Computed values

* Bi₄SeS (No. 164): vdW-DF formation energy -0.2 eV/atom
* AgBiO₂ (No. 166): revPBE+D3(BJ) volume 15 Å³/atom
* KCoZrF7 (Cmcm): PBE+U formation energy -3.4 eV/atom
* omega-Nb: DFT-PBEsol elastic constant C44 -3.37 GPa
* Li₆Hf₂O₇ (No. 15), -1.5% biaxial strain in the (001) plane: HSE06@PBE calculated band gap 6.0 eV
* D022 TaGa₃: DFT-PBE density of states within about 0.2 eV of the Fermi level 0.215 states/eV per atom, mean Fermi velocity 3.717 10⁵ m/s
* matlockite (PbFCl), +3% biaxial strain in the (001) plane: DFT-PBE lattice constant a 4.268 Å, lattice constant c 7.077 Å, density 6.742 g/cm³, mean distance to the nearest neighbour 2.766 Å, shortest distance from F to its first shell of neighbours 2.583 Å, longest distance from F to its first shell of neighbours 2.583 Å; vs experimental value: unstrained PbFCl (tetragonal, P4/nmm): density 7.05 g/cm³ (298 K); unstrained PbFCl (matlockite, P4/nmm): a = 4.106, c = 7.23 Å (299 K, X-ray diffraction)
* HfCoVSi₂ (No. 119): MACE-MPA-0 (machine-learned potential) formation energy -0.6 eV/atom